Computed values

[r²SCAN+U shifted to the HSE06 gap] MnCrSbF6 (C2/c): calculated onset above band gap = 0.03 eV, onset of direct absorption at 10 per μm = 3.86 eV, direct absorption at 589 nm = 0.00 per μm, efficiency of an ideal solar cell 0.5 μm thick by direct absorption = 11.1 %